Computed values

compound, symmetry, method, L* (CIELAB colour), color coordinate a*, b* value, chroma C*
AlHfZn11, "C2/m, #12", r2SCAN, 84, 0.00, -4, 4
CaPdSr2, "Cmcm, #63", r2SCAN, 82, -4, 18, 19